DFT results

According to MS0, As substituting for Te in Rb₅NaO₂Te (space group P4/mmm, No. 123) (1 in 4) (remark: doubtful: it includes the strain energy of another functional's geometry) has a substitution energy of 2.77 eV.